Computed values

When V_Se× in a sheet of Sn₃S₄Se₂ (27-site supercell) is calculated with rSCAN, the electron affinity (EA) is 5.11 eV.
When S_Se× in a sheet of Pt₂S₃Se (36-site supercell) is calculated with WC (remark: doubtful), the electron affinity (EA) is 4.46 eV.
We ran PBEsol on the (11-20) surface of Be2HgZnTe4 (P3m1) (4.2 Å film) and found that its electron affinity (EA) is 3.22 eV.
When an AgGaSTe(010) slab (Cc, no. 9) (thickness t = 8.4 Å) is calculated with HISS, the electron affinity (EA) is 3.62 eV.
When the (010) surface of Sr2HfTe4 (Pbam) (19.7 Å film) is calculated with LDA, the electron affinity (EA) is 3.84 eV.
When a 2D sheet of orthorhombic SiAs₂ (2 layers thick) is calculated with HISS, the electron affinity (EA) is 3.64 eV.
When a BaCaBiBr(101̄1) slab (R3̄m, no. 166) (thickness t = 9.0 Å) is calculated with r²SCAN, the electron affinity (EA) is 1.86 eV.
When the (11-20) surface of CsCaSbBr6 (P312) (11.0 Å film) is calculated with PBEsol, the electron affinity (EA) is 3.92 eV.
We ran HSE06 on a NiAs-type MgTe(112̄0) slab (P6₃/mmc, no. 194) (thickness t = 10.5 Å) and found that its electron affinity (EA) is 4.00 eV.
We ran vdW-DF-cx on a CsGaH₄(100) slab (Pnma, no. 62) (thickness t = 4.9 Å) and found that its electron affinity (EA) is 0.73 eV.
We ran r²SCAN on the (11-20) surface of B5SbAs4 (R3m) (6.9 Å film) and found that its electron affinity (EA) is 4.68 eV.
We ran BEEF-vdW on an ilmenite ZnSnO₃(112̄0) slab (thickness t = 10.6 Å) and found that its electron affinity (EA) is 5.72 eV.
When a ScIn₂N₃(112̄0) slab (P3m1, no. 156) (thickness t = 5.2 Å) is calculated with TASK, the electron affinity (EA) is 2.81 eV.
When a CdAlSbS(112̄0) slab (R3m, no. 160) (thickness t = 10.6 Å) is calculated with PBEsol+D3(BJ), the electron affinity (EA) is 4.03 eV.
We ran mTASK on a zircon-type CeSiO₄(110) slab (thickness t = 9.9 Å) and found that its electron affinity (EA) is 5.30 eV.
When a NbW₂AlN₄(112̄0) slab (P3m1, no. 156) (thickness t = 6.0 Å) is calculated with HSE06, the electron affinity (EA) is 3.40 eV.
We ran PBEsol on a Li₂Ba₂PSb(112̄0) slab (P6̄m2, no. 187) (thickness t = 9.4 Å) and found that its electron affinity (EA) is 2.27 eV.
We ran SCAN+rVV10 on a LiAlO₂(110) slab (I4₁/amd, no. 141) (thickness t = 8.2 Å) and found that its electron affinity (EA) is 1.77 eV.
When the (100) surface of CdHgOSe (Pca21) (10.0 Å film) is calculated with r2SCAN+rVV10, the electron affinity (EA) is 5.02 eV.
When a Cs₂RbFeF₆(110) slab (Fm3̄m, no. 225) (thickness t = 13.0 Å) is calculated with r2SCAN+rVV10, the electron affinity (EA) is 3.32 eV.
We ran r2SCAN+rVV10 on the (100) surface of Pb4SnS5 (I4/m) (9.3 Å film) (remark: doubtful: the cells may differ in a second way, such as a distortion that only some of them made, so their differences needn't come from the stated change) and found that its electron affinity (EA) is 3.38 eV.
We ran r²SCAN on the (110) surface of Pb2CdSeTe2 (C2/m) (4.2 Å film) and found that its electron affinity (EA) is 3.25 eV.
When a LaMnSbO₆(112̄0) slab (P312, no. 149) (thickness t = 10.2 Å) is calculated with HSE06, the electron affinity (EA) is 4.36 eV.
When a Li₆UO₆(101̄1) slab (R3̄m, no. 166) (thickness t = 10.3 Å) is calculated with rVV10+SOC, the electron affinity (EA) is 2.64 eV.
When a Sr₂GeNAs(010) slab (P2₁/m, no. 11) (thickness t = 7.9 Å) is calculated with PBEsol, the electron affinity (EA) is 2.78 eV.
When the (010) surface of Sc5GaN6 (C2/m) (14.1 Å film) is calculated with vdW-DF3-opt2, the electron affinity (EA) is 3.25 eV.
When an In₂PAs(100) slab (Pmn2₁, no. 31) (thickness t = 8.5 Å) is calculated with PBEsol, the electron affinity (EA) is 4.01 eV.
When an AgAlSe₂(101) slab (P4₂/m, no. 84) (thickness t = 8.6 Å) is calculated with HSEsol, the electron affinity (EA) is 3.17 eV.
When the (010) surface of Ga2Si2O7 (P21/c) (14.1 Å film) is calculated with HSEsol, the electron affinity (EA) is 4.37 eV.
When an alpha-Zr₂N₂S(112̄0) slab (thickness t = 5.4 Å) is calculated with LDA, the electron affinity (EA) is 3.61 eV.
We ran HSE06 on the (001) surface of Al2O3 (P21/c) (5.0 Å film) and found that its electron affinity (EA) is 2.51 eV. Experimentally, Al2O3 (phase not stated) has an electron affinity of 1.92 eV.
When a Ba₂ThAg₂Se₅(100) slab (C2/m, no. 12) (thickness t = 12.7 Å) is calculated with PBEsol, the electron affinity (EA) is 3.35 eV.